{"compound": "AlInZn3", "space_group": "P6_3mc", "method": "SG4", "ΔEf [eV atom⁻¹]": 0.11}
{"compound": "TiZr2S3Se3", "space_group": "R3", "method": "DFT-LDA", "computed smallest direct gap [eV]": 0.629}
{"compound": "Nb2C", "space_group": "P-3m1", "system": "-2.4% axial strain in the [0001] direction", "method": "rSCAN", "N(E) within ~0.2 eV of EF [states/eV per atom]": 0.402, "mean carrier speed at the Fermi energy [10⁵ m/s]": 3.329, "E_strain [meV atom⁻¹]": 10.46, "uniaxial stress (+ tensile, − compressive) [GPa]": -9.827}
{"compound": "AlGaCu2O2Se2", "space_group": "C2", "method": "r2SCAN meta-GGA", "N(E) within ~0.2 eV of EF [states/eV per atom]": 0.029}
{"compound": "HfSi2C3", "space_group": "Pmm2", "method": "HLE17", "electron effective mass m* [m0]": 0.43}
{"compound": "LaO2", "space_group": "Amm2", "method": "PET-OMat-S (machine-learned potential)", "energy per atom referenced to the Immm structure [meV atom⁻¹]": -7.32}
{"compound": "O", "space_group": "P4_2/mnm", "method": "rVV10", "remark": "without LO-TO splitting", "highest optical phonon frequency at Γ [cm⁻¹]": 1527}
{"compound": "Cu2TeBr6", "space_group": "R-3", "method": "HSE06+D3(BJ)", "average volume per atom [Å3/atom]": 26.9}
{"compound": "Nb2WC3", "space_group": "Amm2", "method": "r2SCAN+rVV10", "N(E) within ~0.2 eV of EF [states/eV per atom]": 0.571}
{"compound": "Ir5Mo", "space_group": "Cmmm", "system": "pressure: 4 GPa", "method": "GAM", "average volume per atom [Å3/atom]": 14.3}
{"compound": "GePb5C2", "space_group": "Pmm2", "method": "r2SCAN meta-GGA", "average volume per atom [Å3/atom]": 26.2}
{"compound": "GeSiCSn", "space_group": "Cc", "method": "DFT-LDA", "remark": "without LO-TO splitting", "highest optical phonon frequency at Γ [cm⁻¹]": 750}